First-principles data

Crystal  Method  Remark  Log10 of the high-pressure rate constant in s⁻¹ (200 °C)  Log10 of the high-pressure rate constant in s⁻¹ (300 °C)  Log10 of the high-pressure rate constant in s⁻¹ (400 °C)
the gas-phase reaction SbH2(iBu) → SbH + isobutane  transition-state theory on ωB97M(2)//PBE0-D3(BJ)  not checked against measurements; the products need a change of spin  -6.7  -3.2  -0.8